Within r²SCAN, AgI₄Li₂Na [I4̄2m] (-4.5% uniaxial strain along [110], other dimensions held) is found to have a nearest-neighbor distance averaged over all atoms of 2.784 angstrom, a shortest Na–neighbor distance in the first coordination shell of 2.986 angstrom and a maximum distance from Na to its first-shell neighbors of 2.993 angstrom. Al₂Cs₂SSb₂ [C2/m] was studied in PBEsol0, where its calculated VBM–CBM gap equals 2.0 eV. Br₂HgI₂Na₂ [P1] was studied in GGA-PBEsol, where its calculated minimum direct band gap equals 2.314 eV. BaCu₂GaGe [I4̄m2] was studied in PET-MAD-S 1.6 (machine-learned potential), where its Voigt–Reuss–Hill shear modulus equals 26.60 GPa, its Hill Young's modulus EH equals 67.37 GPa, its C11 equals 110.5 GPa, its C12 equals 15.76 GPa, its C13 equals 33.20 GPa and its C33 equals 58.38 GPa. Ra3SrTe4 [Cmmm] was studied in GGA-PBEsol, where its orientationally averaged effective hole mass (harmonic average) equals 0.356 m_e, its Voigt–Reuss–Hill shear modulus equals 17.01 GPa, its Hill Young's modulus EH equals 43.18 GPa, its νH equals 0.270 and its aggregate compressional wave velocity VP equals 2.965 km/s. Ge₄MoNb [C2/m] was studied in GGA-PBEsol, where its lowest Γ-point phonon frequency excluding acoustic modes (imaginary reported as negative) equals 147.1 cm^-1, its EPC constant λ equals 0.235 and its electron mean free path at 300 K equals 10.31 nm. Within HISS, Al₅As₂P₂Sb [R3m] is found to have an electron effective mass of 0.32 m_e. rutile SnO2 [P42/mnm] (+1.6% uniaxial strain along [110]) was studied in rigid-ion Morse (force field), where its E_strain equals 3.584 meV per atom and its σ (uniaxial, tension positive) equals 5.884 GPa. Within GGA-PBEsol, FeGa₂Si [P6₃/mmc] (-3.6% biaxial strain in the (0001) plane, other dimensions held) is found to have a lowest Γ-point phonon frequency excluding acoustic modes (imaginary reported as negative) of 115.8 cm^-1. Within GGA-PBEsol, ordered AlP₀.₅As₀.₅ [P3m1] (+3% uniaxial strain along [0001], other dimensions held) (remark: without LO-TO splitting) is found to have a highest-frequency Γ mode without LO–TO splitting of 401 cm^-1. Within SevenNet-0+D3(BJ) (machine-learned potential), Ga₂In₂Se₃Te [Cm] (+2% biaxial strain in the (100) plane, other dimensions held) (remark: without LO-TO splitting) is found to have a highest-frequency Γ mode without LO–TO splitting of 241 cm^-1. As₆Ge₃MgZn₂ [C2] (on the lattice of Zn2CdGe3As6) was studied in r²SCAN (remark: without LO-TO splitting), where its highest-frequency Γ mode without LO–TO splitting equals 327 cm^-1.